r²SCAN + harmonic transition-state theory run on Ge dangling bond back-bonded to three Ge atoms near the nitrided GeO2/Ge(001) interface, 0.9 Å into the Ge from interface 2, total charge 0, reaction: Ge• + H2 → Ge-H + H (remark: one path at one site in one model; the released atom ends up bonded, not free; only H's modes are counted; no tunnelling; not checked against measurements) finished: kinetic isotope effect on the forward rate, hydrogen over deuterium (at 125 °C) = 4.8, kinetic isotope effect on the forward rate, hydrogen over deuterium (at 400 °C) = 2.8, kinetic isotope effect on the reverse rate, hydrogen over deuterium (at 125 °C) = 3.7, kinetic isotope effect on the reverse rate, hydrogen over deuterium (at 400 °C) = 2.1
r²SCAN + harmonic transition-state theory run on vacant O site near the interface of amorphous Al2O3 on bixbyite-phase In2O3(001), 1.9 Å into the amorphous Al2O3 from interface 2, total charge +1, reaction: H in the O vacancy → the vacancy + H on a nearby anion (remark: one path at one site in one model; only H's modes are counted; no tunnelling; not checked against measurements) finished: kinetic isotope effect on the forward rate, hydrogen over deuterium (at 125 °C) = 2.3, kinetic isotope effect on the forward rate, hydrogen over deuterium (at 400 °C) = 1.8
r²SCAN + harmonic transition-state theory run on near-interfacial V_O in an amorphous Al2O3/InGaZn4O7 bilayer, both layers amorphous, 0.2 Å into the amorphous InGaZn4O7 from interface 2, total charge 0, reaction: the O vacancy + H2 → 2 H on its cations (remark: one path at one site in one model; only H's modes are counted; no tunnelling; not checked against measurements) finished: kinetic isotope effect on the forward rate, hydrogen over deuterium (at 125 °C) = 3.3, kinetic isotope effect on the forward rate, hydrogen over deuterium (at 400 °C) = 2.5, kinetic isotope effect on the reverse rate, hydrogen over deuterium (at 125 °C) = 1.7, kinetic isotope effect on the reverse rate, hydrogen over deuterium (at 400 °C) = 1.5
r²SCAN + harmonic transition-state theory run on SiO2 on Si0.75Ge0.25(001) with the in-plane lattice parameter of the Si0.75Ge0.25 fixed to that of Si, Si dangling bond (backed by two Si and one Ge, a centre of the Pb family) near the interface, 0.9 Å into the Si0.75Ge0.25 from interface 1, total charge 0, reaction: Si-H → bare Si + H in a nearby bond (remark: one path at one site in one model; more than one step, with one saddle converged; only H's modes are counted; no tunnelling; the same calculation in HSE06 missed its lab check) finished: kinetic isotope effect on the forward rate, hydrogen over deuterium (at 125 °C) = 1.9, kinetic isotope effect on the forward rate, hydrogen over deuterium (at 400 °C) = 1.6
r²SCAN + harmonic transition-state theory run on unsaturated Si bond (backing atoms Ge, Ge, Si) in the vicinity of the boundary between HfO2/SiO2 and Si0.75Ge0.25(001) constrained to the Si in-plane lattice parameter, 0.6 Å into the Si0.75Ge0.25 from interface 4, the lower (001) face of Si0.75Ge0.25 against SiO2, total charge 0, reaction: Si• + HF → Si-F + H (remark: one path at one site in one model; a route with other bond changes is lower; the released atom ends up bonded, not free; only H's modes are counted; no tunnelling; not checked against measurements) finished: kinetic isotope effect on the forward rate, hydrogen over deuterium (at 125 °C) = 6.3, kinetic isotope effect on the forward rate, hydrogen over deuterium (at 400 °C) = 2.8, kinetic isotope effect on the reverse rate, hydrogen over deuterium (at 125 °C) = 2.5, kinetic isotope effect on the reverse rate, hydrogen over deuterium (at 400 °C) = 1.8
r²SCAN + harmonic transition-state theory run on Si dangling bond backed by two C and one N near the nitrided SiO2/4H-SiC(11-20) interface, 0.6 Å into the 4H-SiC from interface 2, total charge 0, reaction: Si-H + H′2 → Si-H′ + HH′ (remark: one path at one site in one model; only H's modes are counted; no tunnelling; the same calculation in HSE06 missed its lab check) finished: kinetic isotope effect on the forward rate, hydrogen over deuterium (at 125 °C) = 2.3, kinetic isotope effect on the forward rate, hydrogen over deuterium (at 400 °C) = 2.1, kinetic isotope effect on the reverse rate, hydrogen over deuterium (at 125 °C) = 1.8, kinetic isotope effect on the reverse rate, hydrogen over deuterium (at 400 °C) = 1.9
r²SCAN + harmonic transition-state theory run on single O vacancy in the near-interface region of an amorphous Al2O3/(-201)-oriented β-Ga2O3 structure, 5.0 Å into the amorphous Al2O3 from interface 1, total charge +1, reaction: H in the O vacancy → the vacancy + H on a nearby anion (remark: one path at one site in one model; the reactants have a lower arrangement; only H's modes are counted; no tunnelling; not checked against measurements) finished: kinetic isotope effect on the forward rate, hydrogen over deuterium (at 125 °C) = 1.8, kinetic isotope effect on the forward rate, hydrogen over deuterium (at 400 °C) = 1.5
r²SCAN + harmonic transition-state theory run on near-interface regular oxygen atom, a-SiO2 on a-InGaZnO4, model no. 2, 3.2 Å into the amorphous InGaZnO4 from interface 1, total charge +1, reaction: O-H → H on another O, sought towards the channel's middle (remark: one path at one site in one model; only H's modes are counted; no tunnelling; not checked against measurements) finished: kinetic isotope effect on the forward rate, hydrogen over deuterium (at 125 °C) = 3.7, kinetic isotope effect on the forward rate, hydrogen over deuterium (at 400 °C) = 2.4, kinetic isotope effect on the reverse rate, hydrogen over deuterium (at 125 °C) = 3.9, kinetic isotope effect on the reverse rate, hydrogen over deuterium (at 400 °C) = 2.4
r²SCAN + harmonic transition-state theory run on near-interface Si dangling-bond defect backed by one Si and two O in SiO2 on Si(001) (model 2), 0.9 Å into the amorphous SiO2 from interface 1, total charge 0, reaction: Si-H → H in one of that atom's back bonds (remark: one path at one site in one model; the bonds that change differ from those named; only H's modes are counted; no tunnelling; the same calculation in HSE06 missed its lab check) finished: kinetic isotope effect on the forward rate, hydrogen over deuterium (at 125 °C) = 1.7, kinetic isotope effect on the forward rate, hydrogen over deuterium (at 400 °C) = 1.5, kinetic isotope effect on the reverse rate, hydrogen over deuterium (at 125 °C) = 1.4, kinetic isotope effect on the reverse rate, hydrogen over deuterium (at 400 °C) = 1.4
r²SCAN + harmonic transition-state theory run on near-interfacial V_O in an amorphous Al2O3/InGaZnO4 bilayer, both layers amorphous, 0.6 Å into the amorphous Al2O3 from interface 1, total charge +2, reaction: H in the O vacancy + H on a nearby anion → the vacancy + H2 (remark: one path at one site in one model; only H's modes are counted; no tunnelling; not checked against measurements) finished: kinetic isotope effect on the forward rate, hydrogen over deuterium (at 125 °C) = 3.5, kinetic isotope effect on the forward rate, hydrogen over deuterium (at 400 °C) = 2.3, kinetic isotope effect on the reverse rate, hydrogen over deuterium (at 125 °C) = 2.1, kinetic isotope effect on the reverse rate, hydrogen over deuterium (at 400 °C) = 2.0
r²SCAN + harmonic transition-state theory run on near-interface N dangling bond back-bonded to two Si for Si3N4 on Si(001), 1.6 Å into the amorphous Si3N4 from interface 1, total charge +1, reaction: among the atoms of N-H + H on an anion, a step that breaks Si-Si, N-H and N-H and forms Si-N, Si-H and N-H (remark: one path at one site in one model; a more direct path may be much lower; more than one step, with one saddle converged; only H's modes are counted; no tunnelling; not checked against measurements) finished: kinetic isotope effect on the forward rate, hydrogen over deuterium (at 125 °C) = 7.6, kinetic isotope effect on the forward rate, hydrogen over deuterium (at 400 °C) = 3.2, kinetic isotope effect on the reverse rate, hydrogen over deuterium (at 125 °C) = 3.9, kinetic isotope effect on the reverse rate, hydrogen over deuterium (at 400 °C) = 2.3
r²SCAN + harmonic transition-state theory run on near-interface Ge dangling bond (back bonds: 2 Ge, 1 O) in Al2O3 on Ge(001), 0.3 Å into the Ge from interface 2, the lower (001) face of Ge against Al2O3, total charge 0, reaction: Ge-H → bare Ge + H in a nearby bond (remark: one path at one site in one model; only H's modes are counted; no tunnelling; not checked against measurements) finished: kinetic isotope effect on the forward rate, hydrogen over deuterium (at 125 °C) = 2.1, kinetic isotope effect on the forward rate, hydrogen over deuterium (at 400 °C) = 1.7, kinetic isotope effect on the reverse rate, hydrogen over deuterium (at 125 °C) = 1.7, kinetic isotope effect on the reverse rate, hydrogen over deuterium (at 400 °C) = 1.5